Computed values

[r2SCAN with semicore states] amorphous InGaZnO4 of low density (5.24 g/cm³), O atom (bonded to 1 In, 2 Ga and 1 Zn at 1.83 to 2.29 Å), defect-free, quenched sample 3 (remark: such values missed their lab check; a learned potential made the glass): C_Q(¹⁷O) = -3.51 MHz